According to DFT-PBEsol, InPbGaF6 (P312) has an electron effective mass m* of 0.57 m₀.
According to PBEsol+D3(BJ), tetragonal krypton(II) fluoride (KrF₂) (I4/mmm) (at a pressure of 4 GPa) has an average volume per atom of 15 Å^3/atom.
At the DD-RSH-CAM level, orthorhombic Hf₄O₄TeS₃ (Pmm2) (remark: doubtful: the cells may differ in a second way, such as a distortion that only some of them made, so their differences needn't come from the stated change) shows a theoretical energy band gap of 1.2 eV.
At the AM05 level, rhombohedral CsO₃Cl (R3m) shows a theoretical direct band gap of 4.905 eV.
At the DFT-PBEsol level, orthorhombic Ti₂Pd₂GaSb (Pmn2₁) (remark: doubtful: it relaxed to a cell whose proportions differ from the given one's by over 8%) shows an average volume per atom of 18 Å^3/atom.
At the PET-OMAD-S (machine-learned potential) level, cubic K₂CaPbBr₆ (Fm3̄m) shows an average volume per atom of 38 Å^3/atom.
According to DFT-PBEsol, tetragonal PdIn₃Bi₃ (I4mm) (remark: doubtful) has an electronic DOS in a window of about ±0.2 eV centered on the Fermi energy of 0.470 states/eV per atom.
At the DFT (LDA) level, tetragonal Ta₂NbMo₃ (I4/mmm) (I4/mmm ordering, 67% unlike pairs) shows an electronic DOS in a window of about ±0.4 eV centered on the Fermi energy of 0.752 states/eV per atom.
At the PET-OMat-S (machine-learned potential) level, tetragonal HfTiIr₄Zn₂ (I4̄m2) shows a formation energy from the elements of -0.7 eV/atom.
According to HISS, TiTa5Ge3 (R3) (+1.6% biaxial strain in the (0001) plane) has a theoretical energy band gap of 0.0 eV.
At the PBEsol+SOC level, tetragonal EuCo₄P₃ (P4/mmm) (keeping the EuCu₄P₃ lattice) shows a net spin moment of 1.0 μB per atom.
According to HSE06+D3(BJ), monoclinic ZrSnSSe₃ (Cm) ((100) biaxial strain, ε = -0.8%) has an energy difference ΔE with respect to the unstrained lattice of 1.311 meV/atom and a mean biaxial stress (tension positive) of -1.116 GPa.